We ran ωB97X-D3(BJ) on the gas-phase ligand exchange ScCp3 + AlCl3 → ScCp2Cl + AlCpCl2 and found that its Sc-Cl distance (new bond in the first product) is 2.37 Å, its Sc-Cl Mayer bond order (new bond in the first product) is 1.00, its Hirshfeld charge on the Sc in the first product is 0.44 e, its Al-C distance (new bond in the second product) is 2.19 Å, its Al-C Mayer bond order (new bond in the second product) is 2.18 and its Hirshfeld charge on the Al in the second product is 0.46 e.